{"compound": "rhodplumsite (Pb2Rh3S2)", "method": "DFT-r2SCAN", "density of states within about 0.2 eV of the Fermi level [states/eV per atom]": 0.534}
{"compound": "GaAu2Ni3", "space_group": "Cmmm", "method": "HLE17", "density of states within about 0.2 eV of the Fermi level [states/eV per atom]": 0.352}
{"compound": "Al2NiPt4Si3", "space_group": "Amm2", "method": "DFT-HSE06", "remark": "doubtful", "density of states within about 0.2 eV of the Fermi level [states/eV per atom]": 0.232}
{"compound": "SnPdNiY2", "space_group": "Imm2", "method": "DFT-r2SCAN", "density of states within about 0.2 eV of the Fermi level [states/eV per atom]": 0.545}